Simulation summary

InBPAs (Pmm2, orthorhombic) by PBEsol → formation energy 0.1 eV/atom
Zn6P3As (R-3m, rhombohedral) by PET-OMat-S (machine-learned potential) → formation energy 0.0 eV/atom
In5GaSb6 (Cm) by PBE → formation energy -0.1 eV/atom
Cs3RbF4 (Cmmm, orthorhombic) by LDA (remark: doubtful: it includes the strain energy of another functional's geometry) → formation energy -2.8 eV/atom
Hf2ZrSnO8 (Pmm2) by RPBE (remark: doubtful: it includes the strain energy of another functional's geometry) → formation energy -2.7 eV/atom
Ti2RuCu (P4mm, tetragonal) by PET-OMat-S (machine-learned potential) → formation energy -0.2 eV/atom
W3TiSe5Te3 (P3m1, trigonal) by LAK (remark: doubtful: it includes the strain energy of another functional's geometry) → formation energy -0.4 eV/atom
NaHgH3 (Pm-3m) by PBE (remark: doubtful: it includes the strain energy of another functional's geometry) → formation energy 0.2 eV/atom
In2GaN2Sb (Imm2, orthorhombic) by PBEsol → formation energy 0.0 eV/atom
Pt2GeSi (P21, monoclinic) by PET-OMat-S (machine-learned potential) → formation energy -0.4 eV/atom
Re2Si (I4/mmm, tetragonal) by PBEsol → formation energy -0.3 eV/atom
PbGe2C3 (P3m1, trigonal) by PBE → formation energy 0.9 eV/atom